Crystal  Symmetry  Case  Theory  Remark  Result
nickel (Ni)  Fm-3m  (3 -1 1) surface, unreconstructed (100) vicinal  RPBE on rescaled PBEsol geometries  not checked against measurements  work function φ 4.47 eV
iridium (Ir)  Fm-3m  cleavage through a sheet of Hf on Ir sites in the (111) plane, Γ_Hf = 3.91 nm⁻² (1 per 4 primitive 2D cells), cell charge q = 0, cut between atomic planes spaced by 2.22 Å, post-cleavage state with Hf on the geometry-optimized surface  r²SCAN  -  work function φ (of the face with Hf) 4.92 eV